Calculated properties

Calculations on the BaSe(100)/MgSe2(100) interface with r²SCAN+rVV10 yield a work of separation of 0.555 J/m^2, a minimum interfacial distance of 3.06 angstrom and a dipole potential step across the interface of -1.60 eV.